Simulation summary

1. YPdP [Pnma]: r2SCAN DOS(E$_{F}$) 0.026 per eV per atom
2. FePaGe$_{2}$O$_{8}$ [No. 119]: r²SCAN+U avg. Bader charge (Fe) 2.04 e, avg. Bader charge (Pa) 3.12 e, avg. Bader charge (Ge) 2.46 e, avg. Bader charge (O) -1.26 e
3. La$_{8}$PdGe$_{5}$ [No. 82]: r2SCAN ħω_p 0.60 eV, root-mean-square Fermi velocity 1.35 ×10⁵ m/s, resistivity–mean free path product (ρλ) 198 ×10⁻¹⁶ Ω m², minimum plasma frequency 0.51 eV, maximum plasma frequency 0.64 eV, ρ × λ (best axis) 170 ×10⁻¹⁶ Ω m²
4. Ba2PdCu3Sn4 [P-4m2]: r2SCAN Bader volume averaged over Ba sites 26.3 Å³, Bader volume averaged over Pd sites 23.0 Å³, Bader volume averaged over Cu sites 18.7 Å³, Bader volume averaged over Sn sites 26.7 Å³